Simulation summary

formula	method	remark	result
Mg(0001)/Nb$_{2}$C(01−12) (anti-CdI2 structure)	r²SCAN+rVV10	-	work of separation (WoS) 2.46 J/m2; work of adhesion (limited to the metal's work of cohesion) 1.33 J/m2; Young contact angle θ$_{Y}$ 0 deg; interface distance d$_{int}$ 1.83 angstrom
WB$_{2}$(0001) grown on ScGe$_{2}$(010)	r²SCAN+rVV10	-	work of interfacial separation 4.81 J/m2; shortest interfacial contact distance 2.58 angstrom; contact potential -0.232 eV
BaSrTi$_{2}$O$_{6}$(100) [perovskite (110)] grown on Cu$_{2}$SnS$_{3}$(010)	r²SCAN+rVV10	-	work of interfacial separation 0.863 J/m2; shortest interfacial contact distance 1.92 angstrom
NaH(100) grown on Ag$_{2}$SiS$_{3}$(001)	r²SCAN+rVV10	-	work of interfacial separation 0.550 J/m2; shortest interfacial contact distance 1.79 angstrom; interfacial dipole energy -1.10 eV
AlGaN$_{2}$(100) [wurtzite (11-20)] grown on CaNb$_{2}$O$_{6}$(010)	r²SCAN+rVV10	-	work of interfacial separation 2.57 J/m2; shortest interfacial contact distance 1.76 angstrom; interfacial dipole energy -0.538 eV
NdGa$_{2}$(10-11) grown on Fe$_{3}$Al(110)	r²SCAN+rVV10	-	work of interfacial separation 2.67 J/m2; shortest interfacial contact distance 2.34 angstrom; contact potential -0.894 eV
Rh(100) grown on SrMoO$_{4}$(001)	r²SCAN+rVV10	this method failed a lab check: work of separation	work of interfacial separation 1.11 J/m2
Ru$_{5}$Si$_{3}$(010) grown on TaN(10-11) (P-6m2), coincidence cell 2	r²SCAN+rVV10	-	work of interfacial separation 4.83 J/m2; shortest interfacial contact distance 2.08 angstrom; contact potential 0.222 eV
BaTe(100) grown on CsCuO(100)	r²SCAN+rVV10	-	work of interfacial separation 0.516 J/m2; shortest interfacial contact distance 2.42 angstrom; interfacial dipole energy 0.955 eV
Fe(100) grown on PrMg$_{2}$(100)	r²SCAN+rVV10	-	work of interfacial separation 2.35 J/m2; shortest interfacial contact distance 2.60 angstrom; contact potential 0.959 eV
Sc$_{4}$C$_{3}$(100) grown on SrO(100)	r²SCAN+rVV10	-	work of interfacial separation 1.03 J/m2; shortest interfacial contact distance 2.12 angstrom; interfacial dipole energy 2.03 eV
Sb(01-15) grown on Mo$_{2}$N(001)	r²SCAN+rVV10	-	work of interfacial separation 1.97 J/m2; shortest interfacial contact distance 2.75 angstrom; contact potential 0.421 eV
Fm-3m MgO(100) on P63/mmc BN(0001)	r²SCAN+rVV10	-	work of interfacial separation 0.394 J/m2; shortest interfacial contact distance 3.00 angstrom; interfacial dipole energy 0.132 eV
FeCo(110) grown on BaGeF$_{6}$(01-12)	r²SCAN+rVV10	this method failed a lab check: work of separation	work of interfacial separation 0.592 J/m2
In(001) grown on LaRu$_{2}$(100), coincidence cell 2	r²SCAN+rVV10	-	work of interfacial separation 2.57 J/m2; shortest interfacial contact distance 2.69 angstrom; contact potential 0.337 eV
CuCl(110) grown on MgF$_{2}$(110)	r²SCAN+rVV10	-	work of interfacial separation 0.230 J/m2; shortest interfacial contact distance 2.18 angstrom; interfacial dipole energy -0.0702 eV
RuAl(100) grown on rhombohedral BaTiO$_{3}$(11-20)	r²SCAN+rVV10	this method failed a lab check: work of separation	work of interfacial separation 1.75 J/m2
K$_{2}$Te(110) grown on InP(110)	r²SCAN+rVV10	-	work of interfacial separation 0.584 J/m2; shortest interfacial contact distance 2.86 angstrom; interfacial dipole energy -1.74 eV
LaSe(100) grown on SrS(100)	r²SCAN+rVV10	this method failed a lab check: work of separation	work of interfacial separation 1.23 J/m2
Al(100) grown on CaHI(001)	r²SCAN+rVV10	this method failed a lab check: work of separation	work of interfacial separation 0.233 J/m2
BeSe(100) grown on HfGeTe$_{4}$(010)	r²SCAN+rVV10	-	work of interfacial separation 0.222 J/m2; shortest interfacial contact distance 2.55 angstrom; interfacial dipole energy 0.753 eV
W$_{5}$Si$_{3}$(100) grown on TiN(100)	r²SCAN+rVV10	-	work of interfacial separation 1.80 J/m2; shortest interfacial contact distance 2.13 angstrom; contact potential 1.65 eV
Pm-3m SrHg(110) on Fm-3m NiSi2(110), fit 2	r²SCAN+rVV10	-	work of interfacial separation 1.79 J/m2; shortest interfacial contact distance 2.77 angstrom; contact potential -1.74 eV
Hf$_{2}$S(0001) grown on Y$_{2}$O$_{3}$(110)	r²SCAN+rVV10	this method failed a lab check: work of separation	work of interfacial separation 1.76 J/m2